Within r2SCAN+rVV10, H2O adsorbed on a full inhibitor layer of (dimethylamino)trimethylsilane (bound by SiMe3(NMe2) + H* → SiC3H9* + C2H7N; 3.4 per nm²) on amorphous TiO2 with 4.1 OH per nm² (1.46 nm² cell) (remark: this method missed its lab check on layers' densities and losses; one patch of a glass that a learned potential made) is found to have an adsorption energy for molecular (undissociated) adsorption, negative if favourable of -0.47 eV.
The point defect Si(i) in β-silicon nitride (P63/m) (net spin moment: 1 μB for charge -3, 0 μB for charge -4, metastable defect configuration for charge -3) was studied in HISS (remark: an unsure charge correction; such values missed their lab check), where its emission FWHM at 0 K for hole capture in charge state -4 equals 0.63 eV.
Within LAK on r2SCAN geometries, P63mc ZnO containing 1.2×10²¹ cm⁻³ of Sc_Zn substitutional defects (2.78% of Zn sites) (periodically repeated neutral dopants, lattice constants fixed at the undoped r2SCAN values, no SOC) (remark: not checked against measurements) is found to have a Fermi level position with respect to the conduction band edge (EF − Ec) of 1.152 eV.
Within r2SCAN-D4//ωB97X-D3(BJ), the gas-phase dissociative ionization e⁻ + SnMe2(iPr) → SnMe2 + iPr⁺ + 2 e⁻ (remark: not checked against measurements) is found to have a minimum energy thermochemically required for the reaction at 0 K of 8.67 eV.
Ru2P (diruthenium phosphide) (Pnma) (r²SCAN meta-GGA geometry, axes labelled c, a, b from longest to shortest) was studied in HSE06 + Boltzmann transport with a constant relaxation time (remark: the same calculation in r2SCAN missed its lab check on Hall coefficients for a constant mean free path; a component's sign depends on the scattering that is assumed), where its low-field Hall coefficient R0 for H ∥ a at T = 295 K equals -3.97 ×10⁻¹⁰ m³/C, its ordinary RH at 295 K (H ∥ b, low-field limit, negative if electron-like) equals -0.515 ×10⁻¹⁰ m³/C, its ordinary weak-field Hall coefficient at 295 K with the field along the c axis (negative for electron-like carriers) equals -8.39 ×10⁻¹⁰ m³/C and its direction-averaged initial slope dρ_H/dB of the ordinary Hall resistivity at 295 K (negative if electron-like) equals -4.29 ×10⁻¹⁰ m³/C.
Within hybrid DFT (HSE06), Bi substituting for Sn in free-standing monolayer 1T-SnS2 (remark: such sites, shapes and spins missed their lab check) is found to have a net spin polarization N_↑ − N_↓ in the 0 charge state of 1 μ_B, a nearest-neighbour Bi–S distance in charge state 0 of 2.69 Å, an atomic charge of Bi by Bader partitioning, total charge 0 of 1.46 e, a net spin polarization N_↑ − N_↓ in the -1 charge state of 0.0 μ_B, a nearest-neighbour Bi–S distance in charge state -1 of 2.77 Å and an atomic charge of Bi by Bader partitioning, total charge -1 of 1.41 e.
Within a collision-limit estimate on PBE0-D3(BJ), the gas-phase reaction TaCl5(NH2Me) → TaCl5 + MeNH2 (remark: not checked against measurements) is found to have an upper limit of log10 k∞ (k∞ in s⁻¹) at 200 °C of 4.3, an upper limit of log10 k∞ (k∞ in s⁻¹) at 300 °C of 6.7 and an upper limit of log10 k∞ (k∞ in s⁻¹) at 400 °C of 8.3.
the Al monovacancy on the mixed Al–Sc termination of L1_2-ordered Al3Sc(111) (ideal bulk termination) was studied in DFT (r2SCAN) (remark: this method missed its lab check on pure metals' adatoms), where its migration activation energy equals 1.30 eV and its total activation energy of diffusion (E_form + E_mig), stoichiometric crystal at 300 °C equals 2.33 eV.
the Σ3 (110) twist grain boundary in fcc Ag was studied in DFT (r2SCAN) (remark: a lower structure may exist), where its nearest-neighbor Ag-Ag distance (shortest) equals 2.74 Å.
Within rev-vdW-DF2//r2SCAN+rVV10, the reaction O-ZnEt* → O-ZnH* + CH2=CH2 (β-hydride elimination; following O-H* + ZnEt2 → O-ZnEt* + C2H6; the grafted Zn is bonded to one O and one OH of the surface) on wurtzite ZnO(0001) with a bridging hydroxyl coverage of 5.6 OH/nm² (1.08 nm² surface cell) (remark: not checked against measurements; the polar slab has an unscreened field) is found to have an energy change of reaction, final state = separated products of 1.39 eV, a best-site reaction energy, products separated of 1.13 eV, a reaction energy ΔE before by-product desorption, products adsorbed of 1.06 eV and a product desorption energy of 0.33 eV.
Within r2SCAN+rVV10, ZrCp(NMe2)3 adsorbed on bare NiSi(010), in the setting Pnma, whose b is the shortest axis (intact molecule, surface coverage 0.44 nm^-2) (remark: the thin slab distorts; the surface is metastable, as it has a lower form) is found to have a deformation energy of the surface of 0.56 eV, an adsorbate deformation energy of 1.22 eV, an interaction energy of adsorbate and substrate frozen in their adsorbed geometries of -4.42 eV and a nonlocal correlation contribution to the adsorption energy (dispersion) of -1.12 eV.
PF3 adsorbed on Mo(110) precovered with 6.8 O per nm² (1.75 nm² cell) was studied in RPBE//rev-vdW-DF2 (remark: the same calculation in rev-vdW-DF2 missed its lab check on clean surfaces; the clean surface's cell may differ in width), where its change in E_ads with respect to the pristine surface (positive = less strongly bound) equals 0.16 eV.
Within r2SCAN+rVV10//rev-vdW-DF2, atomic Al adsorbed on W(110) (remark: the same calculation in rev-vdW-DF2 missed its lab check) is found to have a formation energy, Al(s) reference of -0.64 eV.
An O atom (bonded to 1 Ga and 2 Zn; 3.07 Å from the defect) at an O vacancy holding two H (charge 0; as two H on metals; the missing O was bonded to 1 Ga and 2 Zn; nearest metals Zn at 1.5 Å, Zn at 2.7 Å, Zn at 2.8 Å, Zn at 3.5 Å and Ga at 3.5 Å) in InGaZnO4 in the amorphous phase was studied in DFT (r2SCAN) (remark: such values missed their lab check; a learned potential made the glass; the structure isn't a minimum in HSE06; includes a lasting rearrangement of the glass), where its ¹⁷O NMR quadrupolar coupling parameter C_Q equals -2.46 MHz and its EFG tensor asymmetry equals 0.42.
Within r2SCAN with half a core hole, an O atom (neighbours Ga at 1.88 Å (which has 4 O), Zn at 2.04 Å (3 O), In at 2.12 Å (5 O), Zn at 2.15 Å (5 O); 2.56 Å from the defect) at an O vacancy (charge 0; the missing O was bonded to 2 In and 2 Zn; nearest metals In at 1.8 Å, Zn at 2.0 Å, Zn at 2.1 Å, In at 2.4 Å and Zn at 3.2 Å) in non-crystalline In–Ga–Zn oxide with [In]:[Ga]:[Zn] = 3:1:1 (broadened by 1 eV, energy scale aligned to the experimental peak of ZnO) (remark: such values missed their lab check; a learned potential made the glass) is found to have an onset energy of the oxygen K-edge NEXAFS spectrum at the 0.25 Mb level of 531.80 eV, a centroid energy of the O K-edge absorption spectrum between 528 and 548 eV of 538.65 eV, an energy of the 1st of 2 peaks in the oxygen K-edge X-ray absorption spectrum of 534.8 eV and an O K-edge XAS peak position (peak 2 of 2) of 537.9 eV.
The point defect V(O) in quartz (silica) (P3221) (net spin moment: 1 μB for charge +1, 0 μB for charge 0, metastable defect configuration for charge 0) was studied in DD-r2SCAN (remark: one charge is never the lowest (negative U)), where its trap level Et − Ev (0/+) equals 6.91 eV and its donor ionization energy (0/+) equals 3.67 eV.
Within DD-r2SCAN, the point defect Zr(Hf) in HfO2 (hafnia) (Pca21) (energetically preferred configuration in each charge state) (remark: not checked against measurements) is found to have a V_rel (q = 0) of 0.6 Å^3, a dE_f/dε for biaxial strain in the (001) plane, tension positive, q = 0 of -13 meV/% and a formation energy change per unit tensile strain under [100] uniaxial stress, defect charge 0 of -4 meV/%.
The etch step (*Ge)2(*SiCl)GeCl + HCl(g) → (*Ge)(*SiCl)GeCl2 + *GeH (HCl breaking the Ge-Ge back bond) on Cl/Si0.5Ge0.5(100)-(2×1) at a coverage of one Cl on each dimer atom (attack on the 2.45 Å bond of Ge, initial distances to Cl, Ge, Ge and Si of 2.16, 2.44, 2.45 and 2.47 Å respectively, 1.22 nm² slab cell) was studied in transition-state theory on r2SCAN+rVV10 (remark: this method missed its lab check on barriers; a lower path may exist; one random arrangement of the alloy), where its log10 of the rate of passage through the TS in s⁻¹ per free site from the gas-phase reactant at 1 Torr and 25 °C equals -23.0, its log10 of the rate of passage through the TS in s⁻¹ per free site from the gas-phase reactant at 1 Torr and 250 °C equals -11.9, its log10 of the rate of passage through the TS in s⁻¹ per free site from the gas-phase reactant at 1 Torr and 600 °C equals -5.9, its log10 of the elementary-step rate constant in s⁻¹ from the adsorbed state at T = 25 °C equals -16.9 and its log10 of the elementary-step rate constant in s⁻¹ from the adsorbed state at T = 250 °C equals -4.9.
The reaction OH(surface) + HBr(g) → Br(surface) + H2O(g) on rearranged form of amorphous Al2O3 with OH, after replacing 0.9 OH per nm² by Br (1.11 nm² cell) was studied in r2SCAN+rVV10 (remark: not checked against measurements; one patch of a glass that a learned potential made), where its avg. reaction energy, zero to current coverage equals -0.38 eV.
A Tc-for-Ga substitution in β-gallium oxide (Ga site, CN = 4 (O), d_avg = 1.84 Å, M = 1 μB (q = +3), 2 μB (q = +2), metastable at q = +2) was studied in hybrid DFT (HSE06) (remark: such values missed their lab check), where its free-to-bound emission linewidth at 0 K (electron capture in charge state +3) equals 0.56 eV.
Within transition-state theory on rev-vdW-DF2//r2SCAN+rVV10 (no better than guessing on published processes), the initial uptake of dichlorobis(cyclopentadienyl)hafnium with no inhibitor on bare Cu(111) versus β-Si3N4(0001) with 6.0 OH and 6.0 NH per nm² (precursor partial pressure 10 Pa) (remark: this method missed its lab check on sticking probabilities; first steps on ideal surfaces, not a film's selectivity; the limits are for a further step that takes 1 s or no time; the slab has a lower form; this approach missed its lab check on selectivity; uptake on Cu(111) may be too high; uptake on hydroxylated Si3N4 may be too low) is found to have a lower limit of log10 of the uptake rate on Cu(111) over that on hydroxylated Si3N4 at 150 °C of -2.2, a lower limit of log10 of the uptake rate on Cu(111) over that on hydroxylated Si3N4 at 250 °C of -3.3, a lower limit of log10 of the uptake rate on Cu(111) over that on hydroxylated Si3N4 at 350 °C of -2.8, an upper-bound estimate of the decadic logarithm of the uptake-rate ratio of Cu(111) to hydroxylated Si3N4 at 150 °C of 4.7, an upper-bound estimate of the decadic logarithm of the uptake-rate ratio of Cu(111) to hydroxylated Si3N4 at 250 °C of 3.8 and an upper-bound estimate of the decadic logarithm of the uptake-rate ratio of Cu(111) to hydroxylated Si3N4 at 350 °C of 3.1.
Within RPBE, GaAs (F-43m) (in tension along [211], other stresses relaxed) is found to have a true stress at 15% elongation of 9.86 GPa, a true stress at 16.3% elongation of 9.91 GPa, a true stress at 17.5% elongation of 9.88 GPa, a true stress at 18.8% elongation of 9.56 GPa and a true stress at 20% elongation of 9.00 GPa.
Within hybrid DFT (HSE06), HfO2/GaN(0001) interface with a nearby oxygen vacancy (Ga-face (0001) GaN/a-HfO2 interface 1, site 2.5 Å into the HfO2, bonded to 3 Hf) (remark: one site in one model; the defect moves or rebonds away from this site; a lower structure may be missing; this method missed its lab check) is found to have a Hubbard U of the defect level, U_eff, with q = +1 as the middle charge state of -0.90 eV.
the gas-phase reaction SiCl3(CH2CH2CH3) + HOSiH2OSiH2OH → SiCl2(CH2CH2CH3)(OSiH2OSiH2OH) + HCl (second reactant: a molecular model of a pair of neighbouring silanols; surface modeled: silica) was studied in PW6B95-D3(BJ)//ωB97X-D3(BJ) (remark: not checked against measurements), where its reaction enthalpy ΔHr (298 K) equals -44.9 kJ mol⁻¹.
Within rev-vdW-DF2, the reaction CH3* → CH2* + H* on Si-terminated TaSi2(10-12) (remark: not checked against measurements; the surface itself rearranges) is found to have an energy of reaction with all species adsorbed separately of 0.15 eV.
The point defect Au(i) in CuAu-ordered Ga0.5Al0.5As (atomically ordered alloy) was studied in r2SCAN with HSE06 band edges (remark: a lower state may be missing), where its zero-phonon line for hole capture in charge state -1 equals 1.11 eV, its E_rel (h⁺ capture at q = -1) equals 0.33 eV and its emission FWHM at 300 K for hole capture in charge state -1 equals 0.32 eV.
Within DFT (r2SCAN), H_i defect in amorphous In-Ga-Zn oxide, cation ratio In:Ga:Zn = 5:1:3 (charge +1, hydroxyl O bonded to In at 2.19, 2.21 and 2.44 Å, next O at 2.44 Å from H) (remark: a learned potential made the glass; this method's wavenumbers just missed their lab check) is found to have an O-H stretching frequency in the harmonic approximation of 3718 1/cm, an O-H bond length of 0.966 Å and a H Bader charge of 0.55 e.
an isolated Cr⁰–Pd⁰ atom pair (head-on impact, CM-frame energies, lowest electronic state obtained) was studied in scalar-relativistic Hartree-Fock (remark: not checked against measurements), where its turning-point distance for a collision energy of 1 eV equals 2.102 Å, its turning-point distance for a collision energy of 3 eV equals 1.863 Å, its turning-point distance for a collision energy of 10 eV equals 1.585 Å, its turning-point distance for a collision energy of 30 eV equals 1.320 Å, its turning-point distance for a collision energy of 100 eV equals 1.037 Å and its turning-point distance for a collision energy of 300 eV equals 0.811 Å.
An O atom (bonded to 2 In and 2 Zn; 3.94 Å from the defect) at interstitial H (charge +1; as a hydroxyl; nearest metals In at 2.6 Å, In at 2.6 Å, In at 2.7 Å, In at 2.8 Å and Zn at 3.5 Å) in non-crystalline In–Ga–Zn oxide with [In]:[Ga]:[Zn] = 5:1:6 was studied in DFT (r2SCAN) (remark: not checked against measurements; a learned potential made the glass; includes a lasting rearrangement of the glass; without the cell's charged background, about 0.2 eV higher per unit of positive charge; with the core hole its sign may differ), where its initial-state chemical shift of the O 1s binding energy from its mean in the defect-free film equals -0.11 eV and its initial-state ΔBE(O 1s) vs. the same atom without the defect equals 0.11 eV.
Within ωB97M-V//ωB97X-D3(BJ), gaseous NiCl(OH) (name: chloro(hydroxo)nickel) is found to have a multiplicity of the electronic ground state of 3.
Within transition-state theory on optB88-vdW//r2SCAN+rVV10 (no better than guessing on published processes), the initial uptake of tetrakis(tert-butoxo)hafnium after the inhibitor bis(dimethylamino)dimethylsilane (100 Pa; a full layer wherever it stays) on bare Cu(111) versus amorphous SiO2 with 4.1 OH per nm² (precursor at 10 Pa) (remark: r2SCAN+rVV10 missed its lab check on sticking probabilities; first steps on ideal surfaces, not a film's selectivity; one patch of a glass that a learned potential made; the limits are for a further step that takes 1 s or no time; the slab has a lower form; this approach missed its lab check on selectivity; uptake on SiO2 may be too high) is found to have a lower limit of log10 of the uptake-rate ratio Cu(111)/SiO2 at 250 °C of 9.0, a lower limit of log10 of the uptake-rate ratio Cu(111)/SiO2 at 350 °C of 6.0, an upper bound of log_10(r_Cu(111)/r_SiO2), r = uptake rate, at 250 °C of 12.0 and an upper bound of log_10(r_Cu(111)/r_SiO2), r = uptake rate, at 350 °C of 10.4.
An O atom (neighbours Ga at 1.85 Å (which has 4 O), Ga at 1.87 Å (4 O), Zn at 2.09 Å (3 O); 3.16 Å from the defect) at an O vacancy (charge 0; the missing O was bonded to 1 In, 1 Ga and 2 Zn; nearest metals Zn at 1.6 Å, Ga at 1.8 Å, Zn at 1.8 Å, In at 2.9 Å and Zn at 3.4 Å) in non-crystalline In–Ga–Zn oxide with [In]:[Ga]:[Zn] = 2:1:2 (broadened by 1 eV, energy scale aligned to the experimental peak of ZnO) was studied in r2SCAN with a full core hole (remark: such values missed their lab check; a learned potential made the glass), where its onset energy of the oxygen K-edge NEXAFS spectrum at the 0.25 Mb level equals 532.45 eV, its centroid energy of the O K-edge absorption spectrum between 528 and 548 eV equals 538.43 eV, its energy of the 1st of 4 peaks in the oxygen K-edge X-ray absorption spectrum equals 534.1 eV, its O K-edge XAS peak position (peak 2 of 4) equals 536.6 eV, its energy of the 3rd of 4 peaks in the O K-edge XAS spectrum equals 538.5 eV and its position of the 4th of 4 absorption peaks at the O K edge equals 543.8 eV.